- lanarkite (monobasic lead sulfate): PBE net magnetization 0.00 Bohr magnetons per atom
- aragonite calcium carbonate: HSE06 net magnetization 0.00 Bohr magnetons per atom
- Ba₂BiNbO₆ (R3): PBE net magnetization 0.00 Bohr magnetons per atom
- OsSBr₇ (Cm): r²SCAN+rVV10 net magnetization 0.00 Bohr magnetons per atom
- Y₂Pt₃Zn (P2₁/m): r2SCAN net magnetization 0.00 Bohr magnetons per atom
- CsAgTe (P63/mmc): PBE net magnetization 0.00 Bohr magnetons per atom
- Zn2TlSb2 (I4/mmm): r2SCAN net magnetization 0.00 Bohr magnetons per atom
- WZ gallium arsenide: r²SCAN+rVV10 net magnetization 0.00 Bohr magnetons per atom
- OsBi4Br2 (I4/m): PBE net magnetization 0.00 Bohr magnetons per atom
- ZrPd₃ (P6₃/mmc): r2SCAN net magnetization 0.00 Bohr magnetons per atom
- BaNi₄Se₆ (C2/m): r2SCAN net magnetization 0.00 Bohr magnetons per atom
- V₃O₂F₄ (P4₁2₁2): r²SCAN+rVV10 net magnetization 0.78 Bohr magnetons per atom
- Mo2TcO8 (C2/m): r²SCAN+rVV10 net magnetization 0.00 Bohr magnetons per atom
- Hg₂ZnTe₂Cl₂ (I2₁2₁2₁): PBE net magnetization 0.00 Bohr magnetons per atom
- Hf₃Ir₂Pt₇ (P4/mmm): r2SCAN net magnetization 0.00 Bohr magnetons per atom
- TlAuI₂ (C2/m): HSE06 net magnetization 0.00 Bohr magnetons per atom